DFT results

| compound | symmetry | theory | remark | result | measured |
|---|---|---|---|---|---|
| Na2Mn3O7 | P-1 | r2SCAN+U | the magnetic order is undecided | largest atomic moment 2.60 μB; magnetisation 0.76 T; lead of parallel spins over the best other order 0.0 meV per magnetic atom | - |
| Ta4Ni2C | Fd-3m | r2SCAN | - | volume 14 Å³/atom | - |
| NaZnP | P4/nmm | HSE06 | - | calculated least direct gap 1.77 eV | - |
| ScFe8In4 | I4/mmm | r2SCAN | - | formation energy 0.0 eV/atom | - |
| MgMnN2 | R-3m | r2SCAN | - | density 4.89 g/cm³; energy above competing phases -163 meV/atom | - |
| SiSeS | P21/c | HSE06+D3 | - | calculated least direct gap 3.39 eV; calculated band gap with spin-orbit coupling 3.36 eV; density 3.31 g/cm³; energy above competing phases 1 meV/atom | SiSeS (phase not stated): density 2.67 g/cm³ (orthorhombic, shock-synthesised, X-ray density) |
| (01-11) HfMnSb2 surface | P-3m1 | PBEsol | - | surface energy 0.8 J/m2 | - |
| (102) HfSe2S surface | P2_1/m | r2SCAN | - | surface energy 0.1 J/m2 | - |